According to HSE06 ΔSCF on r²SCAN geometries, Se on the As site adjacent to Be on the Ga site in gallium arsenide (charge 0, atom: Se with 1 Be at 2.39 Å and 3 Ga at 2.55 Å, part of the defect) (remark: such values missed their lab check, which had only other elements; one k-point can split like atoms by about 0.3 eV) has a Se 3d core-level binding energy shift relative to substitutional Se on the As site in charge state +1 of -0.33 eV. According to PBEsol ΔSCF on r²SCAN geometries, a vacancy of Se next to a vacancy of Se in zinc-blende ZnSe in F-43m (charge +2, atom: Se with 4 Zn at 2.38 to 2.53 Å, 4.0 Å from the defect) (remark: such values missed their lab check, which had only other elements) has a Se 3d core-level shift relative to the perfect crystal of 0.85 eV.